First-principles data

harmonic transition-state theory on optB88-vdW//rev-vdW-DF2 predicts that the reaction MoO(CH3)Cl3* + H* → MoOCl3* + CH4* on the Mo(110) surface (remark: the same calculation in rev-vdW-DF2 missed its lab check on barriers; only an estimate, as no saddle converged; a reactant or product has no intact minimum) has a log10 of the backward rate constant in s⁻¹ (300 °C, per site at unit coverages) of 0.7.